DFT results

Compound	Theory	Result
0.3% Sn-doped Cu with 40 nm grains and Σ5(310) GBs	PBE with saddles	host diffusion activation energy QGB in the covered boundary 0.891 eV; intragranular solute content Xg 0.018 at%; E_segr -0.729 eV; base-10 logarithm of the lifetime in hours 1.82
0.12% Zr-doped Cu with 130 nm grains and Σ5(310) GBs	PBE with saddles	host diffusion activation energy QGB in the covered boundary 1.35 eV; intragranular solute content Xg 0.032 at%; E_segr -1.63 eV; base-10 logarithm of the lifetime in hours 6.38
0.24% In-doped Cu with 40 nm grains and Σ5(310) GBs	PBE	host diffusion activation energy QGB in the covered boundary 1.08 eV; E_segr -0.940 eV
Cu–0.23% Zr with a grain size of 30 nm and Σ5(100) twist grain boundaries	PBE	host diffusion activation energy QGB in the covered boundary 1.01 eV; E_segr -0.976 eV
Al with 0.3% Y, 200 nm grains and Σ5(310) boundaries	PBE with saddles	host diffusion activation energy QGB in the covered boundary 1.13 eV; E_segr -1.39 eV; base-10 logarithm of the lifetime in hours 3.59